{"compound": "BN", "space_group": "No. 216", "system": "complex of a substitutional O impurity at the N site and a missing B atom, charge 0, spin 1, about C3v symmetry, nucleus: O with 3 B at 1.53 Å, part of the defect, 2.8 Å from the atom with the most spin", "method": "HSE06", "atomic p spin population ρp (PAW sphere) [electrons]": 0.001}
{"compound": "ordered Hf0.5Zr0.5O2", "space_group": "No. 7", "system": "substitutional Cr impurity at the Hf site, polar orthorhombic phase, Hf and Zr in alternate (001) planes, charge -1, spin 3/2, about C1 symmetry, nucleus: O with 1 Cr at 1.94 Å and 2 Zr at 2.02 to 2.17 Å, 1.94 Å from the atom with the most spin", "method": "HSE06", "atomic p spin population ρp (PAW sphere) [electrons]": -0.006}
{"compound": "hexagonal La2O3", "system": "complex of a substitutional Y impurity at the La site and a substitutional Y impurity at the La site, charge +1, spin 1/2, about Cs symmetry, nucleus: O with 1 O at 2.36 Å, 2 Y at 2.56 Å and 4 La at 2.64 to 3.08 Å, with the most spin", "method": "HSE06", "atomic p spin population ρp (PAW sphere) [electrons]": 0.508}
{"compound": "zircon-type ZrSiO4", "system": "complex of a substitutional La impurity at the Zr site and a H interstitial, charge -1, spin 1/2, about C1 symmetry, nucleus: O with 1 Si at 1.61 Å and 2 Zr at 2.20 to 2.22 Å, 2.22 Å from the atom with the most spin", "method": "HSE06", "remark": "this charge is never the stable one", "atomic p spin population ρp (PAW sphere) [electrons]": 0.001}
{"compound": "beta-Si3N4", "space_group": "P63/m", "system": "Al on Si's site next to Ti on Si's site, charge 0, spin 1/2, about C1 symmetry, nucleus: N with 3 Si at 1.74 to 1.76 Å, 2.8 Å from the atom with the most spin", "method": "HSE06", "atomic p spin population ρp (PAW sphere) [electrons]": 0.088}
{"compound": "theta-Al2O3", "space_group": "C2/m", "system": "vacancy of Al next to interstitial H, charge +1, spin 3/2, on the Al site with 4 O at a mean 1.77 Å, about Cs symmetry, nucleus: O with 2 Al at 1.91 Å, with the most spin", "method": "HSE06", "atomic p spin population ρp (PAW sphere) [electrons]": 0.720}
{"compound": "baddeleyite (ZrO2)", "system": "complex of a substitutional C impurity at the O site and a substitutional Hf impurity at the Zr site, charge +3, spin 1/2, on the O site with 3 Zr at a mean 2.09 Å, about C1 symmetry, nucleus: O with 4 Zr at 2.10 to 2.32 Å, 4.22 Å from the atom with the most spin", "method": "HSE06", "atomic p spin population ρp (PAW sphere) [electrons]": 0.010}
{"compound": "alpha-quartz SiO2", "space_group": "P3221", "system": "Hf on Si's site next to interstitial O, charge +2, spin 1, about C1 symmetry, nucleus: O with 1 Si at 1.62 Å and 1 Hf at 1.93 Å, 2.57 Å from the atom with the most spin", "method": "HSE06", "atomic p spin population ρp (PAW sphere) [electrons]": 0.026}
{"compound": "rutile SnO2", "space_group": "P42/mnm", "system": "Cr on Sn's site, charge +1, spin 1/2, about D2h symmetry, nucleus: O with 1 Cr at 1.90 Å and 2 Sn at 2.12 to 2.14 Å, 1.9 Å from the atom with the most spin, mean of 4 alike", "method": "HSE06", "remark": "the ground state is unsure", "atomic p spin population ρp (PAW sphere) [electrons]": -0.058}
{"compound": "GaN (gallium nitride)", "system": "substitutional Ru impurity at the Ga site, charge 0, spin 1/2, about Cs symmetry, nucleus: N with 3 Ga at 1.91 to 1.95 Å and 1 Ru at 2.03 Å, 2.03 Å from the atom with the most spin, mean of 2 alike", "method": "HSE06", "atomic p spin population ρp (PAW sphere) [electrons]": 0.037}
{"compound": "alpha-quartz GeO2", "space_group": "No. 152", "system": "complex of a substitutional Hf impurity at the Ge site and a missing Ge atom, charge -1, spin 1/2, about C1 symmetry, nucleus: O with 1 O at 1.31 Å and 1 Hf at 2.57 Å, part of the defect and with the most spin", "method": "HSE06", "atomic p spin population ρp (PAW sphere) [electrons]": 0.554}
{"compound": "AlN (aluminum nitride)", "system": "complex of a substitutional B impurity at the Al site and a missing Al atom, charge -1, spin 1, about C1 symmetry, nucleus: N with 3 Al at 1.87 Å, 3.49 Å from the atom with the most spin", "method": "HSE06", "atomic p spin population ρp (PAW sphere) [electrons]": 0.487}
{"compound": "bixbyite In2O3", "space_group": "Ia-3", "system": "N on O's site, charge +2, spin 1/2, about C1 symmetry, nucleus: O with 4 In at 2.16 to 2.23 Å, 2.71 Å from the atom with the most spin", "method": "HSE06", "atomic p spin population ρp (PAW sphere) [electrons]": 0.038}
{"compound": "monoclinic HfO2", "space_group": "P21/c", "system": "Si on Hf's site next to Ti on Hf's site, charge +1, spin 1/2, about C1 symmetry, nucleus: O with 1 Si at 1.77 Å and 2 Hf at 2.35 to 2.50 Å, with the most spin", "method": "HSE06", "remark": "a lower, rearranged state exists", "atomic p spin population ρp (PAW sphere) [electrons]": 0.411}
{"compound": "MgO (magnesium oxide)", "system": "complex of a substitutional Ga impurity at the Mg site and a substitutional N impurity at the O site, charge -1, spin 1/2, about C4v symmetry, nucleus: N with 1 Ga at 1.90 Å and 5 Mg at 2.08 to 2.10 Å, part of the defect, 1.9 Å from the atom with the most spin", "method": "HSE06", "remark": "this charge is never the stable one", "atomic p spin population ρp (PAW sphere) [electrons]": 0.044}
{"compound": "beta-Ga2O3", "space_group": "C2/m", "system": "Hf on Ga's site next to Li on Ga's site, charge 0, spin 1/2, on the Ga site with 6 O at a mean 2.00 Å and the Ga site with 6 O at a mean 2.00 Å, about C1 symmetry, nucleus: O with 2 Ga at 1.90 to 2.06 Å and 1 Li at 2.13 Å, with the most spin", "method": "HSE06", "atomic p spin population ρp (PAW sphere) [electrons]": 0.707}
{"compound": "hafnon (HfSiO4)", "system": "substitutional Ti impurity at the Hf site, charge -1, spin 1/2, about D2d symmetry, nucleus: O with 1 Si at 1.61 Å, 1 Ti at 2.12 Å and 1 Hf at 2.20 Å, 2.12 Å from the atom with the most spin, mean of 4 alike", "method": "HSE06", "atomic p spin population ρp (PAW sphere) [electrons]": 0.002}
{"compound": "InGaZnO4 (indium gallium zinc oxide)", "space_group": "No. 10", "system": "substitutional Re impurity at the Ga site, Ga and Zn ordered in rows, charge +1, spin 3/2, about C1 symmetry, nucleus: O with 1 Ga at 1.87 Å, 1 Re at 1.99 Å and 1 Zn at 2.08 Å, 1.99 Å from the atom with the most spin", "method": "HSE06", "atomic p spin population ρp (PAW sphere) [electrons]": 0.070}
{"compound": "sinoite (Si2N2O)", "system": "complex of a substitutional Al impurity at the Si site and a substitutional P impurity at the Si site, charge +1, spin 1/2, about C1 symmetry, nucleus: O with 2 Si at 1.62 Å, 2.68 Å from the atom with the most spin", "method": "HSE06", "atomic p spin population ρp (PAW sphere) [electrons]": 0.025}